{"formula": "monoclinic Gd2O3", "sg": "C2/m", "xc": "Boltzmann equation in r²SCAN", "remark": "without scattering by spins", "lattice thermal conductivity anisotropy κ_max/κ_min at room temperature (r2SCAN)": 1.3, "κ_lat along the lowest-conductivity axis (T = 300 K, r²SCAN) [W/mK]": 2.43, "orientation-averaged phonon thermal conductivity at room temperature from r²SCAN Boltzmann transport calculations [W/mK]": 2.89, "observed": "Gd2O3 (Ia-3): thermal conductivity 0.1 W/(cm K), or 10 W/(m K)"}